We ran DFT-HSE06 on CuCrZrS₄ (space group #8) and found that its calculated energy gap is 1.37 eV.
We ran DFT-r2SCAN on V₅NiPd₄ (space group #123) and found that its calculated energy gap is 0.00 eV.
We ran r2SCAN+U on Ba₃MnTi₂O₉ (space group #186) and found that its calculated energy gap is 2.54 eV.
We ran DFT-HSE06 on MnPtO₄ (space group #109) and found that its calculated energy gap is 1.27 eV.
When La₂CBr₂ (space group #166) is calculated with DFT-HSE06, the calculated energy gap is 1.08 eV.
We ran DFT-HSE06 on Rb₂ReO₄ (space group #12) and found that its calculated energy gap is 2.19 eV.
When BaSr₂Zn (space group #99) is calculated with DFT-r2SCAN, the calculated energy gap is 0.00 eV.
When La₄CoIn (space group #12) is calculated with DFT-r2SCAN, the calculated energy gap is 0.00 eV.
We ran DFT-HSE06 on MgMnGeO₄ (space group #74) and found that its calculated energy gap is 1.76 eV.
We ran DFT-HSE06 on C18H14N2O2 (space group P-1) and found that its calculated energy gap is 3.49 eV.
When C12H13N3O4S (space group P-1) is calculated with DFT-HSE06, the calculated energy gap is 2.07 eV.
When Li₂AgUBr₈ (space group #2) is calculated with DFT-HSE06, the calculated energy gap is 1.86 eV.
We ran DFT-HSE06 on TlPb₂InF₈ (space group #10) and found that its calculated energy gap is 4.34 eV.
We ran DFT-HSE06 on CeAl₂PuO₆ (space group #5) and found that its calculated energy gap is 2.65 eV.
When Ag₂Au₈Zn₃ (space group #65) is calculated with DFT-HSE06, the calculated energy gap is 0.00 eV.
We ran DFT-r2SCAN on MnRuIrGa (space group F-43m) and found that its calculated energy gap is 0.00 eV.